{"compound": "MoCu4Be7", "space_group": "P3m1", "method": "r2SCAN", "E_form [eV atom⁻¹]": -0.03}
{"compound": "RbSrBeF5", "space_group": "P3m1, #156", "method": "r2SCAN", "E_form [eV atom⁻¹]": -3.62}